DFT results

Within ωB97X-D3(BJ), the homogeneous gas-phase protolytic reaction between Zr(NH2)3Cl and NH3 producing Zr(NH2)4 and HCl is found to have a reacting Zr-Cl bond length in reactant 1 of 2.39 Å, a Zr-Cl Mayer BO (reacting bond, reactant 1) of 0.95, a q_Hirshfeld(Zr) in the first reactant of 0.74 e, a length of the hydrogen–nitrogen bond that reacts in the second reactant of 1.01 Å and a Mayer bond order in reactant 2 of the H–N bond involved in the reaction of 1.00.

Within ωB97X-D3(BJ), the homogeneous gas-phase protolytic reaction between Zr(CH3O)2Cl2 and CH3OH producing Zr(CH3O)3Cl and HCl is found to have a reacting Zr-Cl bond length in reactant 1 of 2.37 Å, a Zr-Cl Mayer BO (reacting bond, reactant 1) of 0.97, a q_Hirshfeld(Zr) in the first reactant of 0.75 e, a length of the hydrogen–oxygen bond that reacts in the second reactant of 0.96 Å and a Mayer bond order in reactant 2 of the H–O bond involved in the reaction of 0.98.